Calculations on a Zn atom (bonded to 4 O; 3.88 Å from the defect) at interstitial H (charge -1; as H on metal; nearest metals Zn at 1.7 Å, In at 1.9 Å, Zn at 2.6 Å, Zn at 3.4 Å and Ga at 3.4 Å) in non-crystalline InGaZnO4 with LAK on r2SCAN geometries (remark: such values missed their lab check; a learned potential made the glass; usually not the lowest form at this charge) yield a quadrupole coupling C_Q of ⁶⁷Zn of -9.7 MHz.